Simulation summary

* single gas-phase pair of neutral Cl and Re atoms, best candidate found for the electronic ground state: scalar-relativistic r2SCAN energy of the next electron configuration found above the lowest at 0.3 Å separation 0.86 eV, energy of the next electron configuration found above the lowest at 0.35 Å separation 0.49 eV, energy of the next electron configuration found above the lowest at 0.6 Å separation 0.25 eV, energy of the next electron configuration found above the lowest at 0.7 Å separation 0.09 eV, energy of the next electron configuration found above the lowest at 1 Å separation 0.15 eV, energy of the next electron configuration found above the lowest at 1.1 Å separation 0.56 eV
* gaseous MnBr(CO)5⁺, doublet, cation of: bromopentacarbonylmanganese: r2SCAN-D4//ωB97X-D3(BJ) (remark: a ground state's spin is unsure) electronic energy of the sextet relative to the doublet 1.62 eV
* gaseous Si(SiMe3)Cl2, name: dichloro(trimethylsilyl)silicon: r2SCAN-D4//ωB97X-D3(BJ) ionization energy (adiabatic) 6.83 eV
* first transition state in the aqueous cleavage of the Si-C bond of SiF-CH2 at a corner of the cage Si4(CH2)6, whose other corners bear H (a cluster model of SiC) by HF2⁻, 3 further explicit waters, etchant at 1 mol/L, associative path; at this point: Si-F forms: ωB97M-V/SMD//B3LYP-D4 WBI of the Si–C bond to the leaving group 0.72, IAO charge on the central Si atom 1.60 e, leaving-carbon IAO charge -1.10 e, Wiberg index of the developing Si···F bond 0.24
* bixbyite In2O3 in Ia-3, S on O's site next to a vacancy of O, in the lowest form on its migration path: DFT (r2SCAN) (remark: a rival form or path lies close; not checked against measurements) lowest principal value of the force dipole tensor at defect charge q = +2, Fermi level at the top of the valence band (positive when it dilates the crystal) 4.0 eV, middle of the three eigenvalues of the elastic dipole P, charge state q = +2, Fermi level pinned at the VBM, P > 0 for expansion 12.4 eV, highest elastic dipole principal value for the defect with charge +2, Fermi level at the top of the valence band (expansion positive) 20.4 eV
* BPSG (Si28B6P4O75 model, Si:B:P = 14:3:2), reaction B-O + H2O → B-OH + H-O of one molecule with one B-O bond, single site chosen for a low-energy product: bond length 1.36 Å, B under attack bound to 3 O, departing O bound to 1 B and 1 Si with a bond angle of 149°: PBE0-D3(BJ) on r2SCAN+rVV10 geometries (remark: not checked against measurements; the glass is a bond-switching model) energy of the pre-reaction complex relative to the gas-phase molecule and the bare glass -0.49 eV
* clean (10-10) face of InN, reaction Be (adatom) + In (top layer) → Be (top layer) + In (adatom) (an adatom's exchange into the top layer), surface supercell of 1.61 nm²: r2SCAN+rVV10 (remark: a carrier lies partly on the slab's underside) E_ZPE(TS) − E_ZPE(initial state) -0.02 eV, change in the calculated reaction energy on including ZPE 0.01 eV
* gaseous SnF4(thf), name: tetrafluoro(tetrahydrofuran)tin: PBE0-D3(BJ)//ωB97X-D3(BJ) (remark: not checked against measurements) first vertical ionization energy 11.26 eV, adiabatic IE to a weakly bound cationic complex of fragments 9.78 eV, vertical electron affinity EA_v 0.40 eV, adiabatic electron affinity (anion is a weakly bound complex of fragments) 1.84 eV, VDE (fragmented anion, loosely held together) 4.24 eV
* Si(CH3)2(ads) → SiCH3(ads) + CH3(ads) on Mo(110): r2SCAN+rVV10//rev-vdW-DF2 (remark: not checked against measurements) ΔE_rxn (species adsorbed separately) -0.99 eV
* gaseous n-Si4H10, name: tetrasilane: CCSD(T)//ωB97X-D3(BJ) (remark: not checked against measurements) VDE of the anion 0.98 eV
* t-ZrO2:Ni (P42/nmc) with 3.12% Ni on the cation sublattice and 1.56% charge-compensating V_O on the O sublattice, zero stress, one Zr31NiO63 special quasirandom structure (SQS): DFT (PBEsol) (remark: not checked against measurements) smallest of the three pseudocubic lattice parameters 5.065 Å, intermediate pseudocubic lattice constant 5.065 Å, longest edge of the pseudocubic cell 5.161 Å
* RhO(MeCp) adsorbed on Rh(211): r2SCAN+rVV10//rev-vdW-DF2 (remark: the same calculation in rev-vdW-DF2 missed its lab check; the slab's lower magnetic state isn't used) formation energy taking Rh(s), CH4(g), H2O(g) and H2(g) as the reference states 5.21 eV